Computed values

crystal	space group	system	method	remark	result
clean Cu(110) + 11.2 Cl/nm²	-	recoil ejection of Cl from the surface, kick along the outward normal to the Cl atom, which has 2 Cl-Cu bonds to the surface and is outermost, 0.72 nm² cell at 0 K, one trajectory after a recoil of 4.817 eV	r2SCAN molecular dynamics	-	local magnetic moment in the atomic spheres of the Cl at 103.72 fs 0.43 μ_B
reaction cyclo[C(CH3)(CHC(CH3)(O))OSi]* → SiC(CH3)(CHC(CH3)(O))(O)* on Rh(100)	-	-	RPBE//rev-vdW-DF2	not checked against measurements	energy of reaction with all species adsorbed separately 1.82 eV
α-cristobalite SiO2(101) with 4.9 single silanols per nm²	-	band of the O-H stretch of OH bonded to Si (one mode per cell) at the reacting site after the step O-H* + Hf(OiPr)4 → O-Hf(OiPr)3* + iPrOH, 1.6 nm² cell	PBEsol	not checked against measurements; another conformer than in r2SCAN+rVV10; the product may have lower forms; rough, from few k-points	infrared band strength per cell, summed over the two in-plane axes 360 km/mol
tetragonal strontium titanium trioxide	-	Au-on-Ti substitution, charge 0, spin 1/2, about C1 symmetry, nucleus: Ti with 6 O at 1.83 to 2.02 Å, 3.95 Å from the atom with the most spin	PBEsol on HSE06 geometries	hardly checked against measurements for such a metal; this charge is never the stable one; some of the distortion may be the host's own	isotropic part of the ⁴⁷Ti hyperfine tensor -11.5 MHz; ⁴⁷Ti anisotropic hyperfine coupling b (A∥ = a + 2b) -2.52 MHz
amorphous HfO2 slab bearing 6.7 OH per square nanometer of surface	-	band of the O-H stretch of hydrogen-bonded OH bonded to two Hf (one mode per cell) at the reacting site before the step O-HfCl3* + H2O → O-HfCl2(OH)* + HCl (earlier: HfCl4 binds at O-H and loses Cl as HCl), 1.2 nm² cell	PBEsol	one small patch, and a learned potential made the glass	average length of the stretching bonds 1.057 Å
In-Ga-Zn oxide (amorphous, 4:1:1 metal atomic ratio)	-	O atom (bonded to 4 In; 3.31 Å from the defect) at an O vacancy (charge +2; the missing O was bonded to 2 In and 1 Ga; nearest metals Ga at 2.2 Å, In at 2.3 Å, In at 2.4 Å, Zn at 3.0 Å and In at 3.0 Å)	LAK on r2SCAN geometries	such values missed their lab check; a learned potential made the glass; includes a lasting rearrangement of the glass	¹⁷O C_Q -2.05 MHz
Ru(acac) adsorbed on Al-terminated RuAl(100) precovered with 13.6 O per nm²	-	1.61 nm² cell, acac: acetylacetonate	r2SCAN+rVV10//rev-vdW-DF2	the same calculation in rev-vdW-DF2 missed its lab check on clean surfaces; the surface itself rearranges; the layer rearranges into a lower form than its reference; an adsorbed atom has sunk below the surface; the layer has a lower arrangement that the search missed; the search may have missed a lower arrangement of the layer; may include a further rebuilding of the surface	formation energy relative to Ru(s), CH4(g), H2O(g) and H2(g) 4.16 eV
β-Si3N4(0001) slab with 6.0 NH2 and 6.0 NH surface sites per nm²	-	reaction Ta-N-H* + AlCl3 → Ta-N-AlCl2* + HCl (next cycle's ligand exchange; following N-H* + TaCl5 → N-TaCl4* + HCl and then N-TaCl4* + NH3 → N-TaCl3(NH2)* + HCl and then N-TaCl3(NH2)* + NH3 → N-TaCl2(NH2)2* + HCl and then N-TaCl2(NH2)2* + NH3 → N-TaCl(NH2)3* + HCl and then N-TaCl(NH2)3* + NH3 → N-Ta(NH2)4* + HCl; the grafted Ta is bonded to one NH of the surface), 1.50 nm² cell	HSE06-D3(BJ)//r2SCAN+rVV10	r2SCAN+rVV10 missed its lab check on barriers; a higher saddle may lie on the way; a lower path may exist	E_a from an intermediate 1.37 eV; TS energy relative to isolated reactants -1.60 eV; reverse barrier from the adsorbed products 1.05 eV
theta-Al2O3	C2/m	interstitial H, net spin 1 μB at charge 0 and 0 μB at charge -1	HISS + one-dimensional multiphonon theory with HSE06 coupling	one charge is never the lowest (negative U); from an extrapolated curve; near or past the s-wave limit, so it only shows fast capture; such values missed their lab check badly, and real capture can be far faster	hole capture cross section by direct multiphonon emission at room temperature for the defect in charge state -1 2.5e-15 cm²
layered hexagonal GaN alloyed with Sr and Ge (12.5% and 12.5% of the cation sublattice, respectively), flat layers imposed	-	stress-free, one quasi-random Ga36Sr6Ge6N48 cell	LDA	the same calculation in HSE06 missed its lab check	calculated electronic band gap (counting any defect levels) 0.72 eV
Ir(111)-(2×2) with 0.25 ML of O in fcc sites	-	C atom (bonded to 3 H and N; one of 8 alike) of intact adsorbed Hf(NMe2)4, coverage 0.98 per nm²	RPBE ΔSCF on r2SCAN+rVV10 geometries	not checked against measurements	core-level C 1s binding-energy shift (relative to C bonded to 3 H and N in gaseous Hf(NMe2)4, a mean over 8 such atoms, after adding the adsorbate-free surface's work function) -0.92 eV
vanadium metal	Im-3m	interstitial F, most stable site, F next to 6 V, F taken from HF with release of H2	r2SCAN	not checked against measurements; run without spin, though r2SCAN would give the crystal moments	heat of solution without zero-point correction 0.32 eV; ZPE-corrected solution energy 0.27 eV